{"formula": "cubic PdCd", "sg": "Pm-3m", "case": "on the lattice of PdIn", "xc": "PBEsol", "remark": "doubtful", "mean Fermi velocity [10⁵ m/s]": 7.745}